[HSE06@PBE] rock-salt AgCl, at the lattice parameters of NaCl: calculated band gap = 2.4 eV [lab value: unstrained AgCl (Fm-3m): band gap = 3.29 eV (indirect)]
[GW (G₀W₀@PBE)] hexagonal C₂PbSi in P6₃mc, hexagonal: calculated band gap = 1.3 eV
[rev-vdW-DF2] tetragonal KN₂NaPb in P4̄m2, tetragonal, ε_[110] = +0.75%, uniaxial: calculated band gap = 0.0 eV
[GW (G₀W₀@PBE)] AlN, sheared by +2.4% between the [0001] and [112̄0] axes: calculated band gap = 5.8 eV [lab value: unstrained AlN (2H, P63mc): band gap = 6.2 eV (300 K)]
[HSEsol] orthorhombic ordered Si₀.₁Ge₀.₉ in Imm2, orthorhombic, -1.5% (100) biaxial strain (remark: doubtful: the step to a band edge, which was taken from another method's bands, may not hold here): calculated band gap = 0.7 eV
[PBE] hexagonal AsCrCu in P6̄2m, hexagonal (remark: not the ground state): calculated band gap = 0.0 eV
[PBEsol] monoclinic ordered Ge₀.₅Si₀.₅O₂ in P2₁/c, monoclinic, ε_[010] = +1%, uniaxial: calculated band gap = 3.0 eV
[HSE06] MgGeI4, sheet, on the lattice of CdGeI4: calculated band gap = 3.1 eV
[PBEsol] orthorhombic CoNiPtW in Pmmm, orthorhombic: calculated band gap = 0.0 eV
[HSE06@PBE] rhombohedral Ga₂O₃ in R3̄c, rhombohedral, at the lattice parameters of Al₂O₃: calculated band gap = 5.7 eV [lab value: unstrained Ga2O3 (α, corundum, R-3c): band gap = 5.1 eV]
[optB86b-vdW] NaCuO in I4/mmm, -3.6% biaxial strain in the (001) plane: calculated band gap = 1.3 eV
[r²SCAN] trigonal CdS₃TeZn₃ in P3m1, trigonal: calculated band gap = 0.7 eV